Simulation summary

Q: What does r2SCAN give for an O atom (bonded to 3 In; 2.92 Å from the defect) at an O vacancy (charge +2; the missing O was bonded to 3 In; nearest metals In at 2.3 Å, In at 2.5 Å, In at 2.7 Å, In at 3.2 Å and Ga at 3.5 Å) in a-InGaZnO₄ obtained at a quenching rate of 270 K ps⁻¹ (remark: such values missed their lab check; a learned potential made the glass)?
A: The quadrupole coupling C_Q of ¹⁷O is 4.99 MHz and the field-gradient asymmetry η is 0.20.